Calculated properties

Formula  Symmetry  System  Functional  Remark  Result
Cd2HfGeO6  R3  -  MACE-MPA-0+D3(BJ) (machine-learned potential)  -  ΔE_f -2.18 eV atom⁻¹
Nb3Sn  -  (111) film, about 7 Å thick  DFT-PBEsol  -  lattice parameter a 5.897 angstrom; average distance from each atom to its closest neighbor 2.864 angstrom; vertical distance between the top and bottom atoms 5.452 angstrom
LiPd2Sb  Fm-3m  neutral Li vacancy, 32-atom cell, from the pure elements  DFT (LDA)  doubtful: it includes the strain energy of another functional's geometry  defect formation energy 2.04 eV
Nb2MoN3  Cmcm  (100) surface, 8.8 Å film  DFT (LDA)  -  D(E) averaged from about 0.2 eV below to about 0.2 eV above E_F 0.617 states/eV per atom